| Formula | Symmetry | Case | Theory | Result |
|---|---|---|---|---|
| Ba2SiO2S2 | P21/m | (010) surface, 15.1 Å film | HSE12s | computed minimum direct energy gap 4.419 eV |
| CaPbSn2Te3S | No. 12 | - | MACE-MPA-0 (machine-learned potential) | bulk modulus B 41 GPa |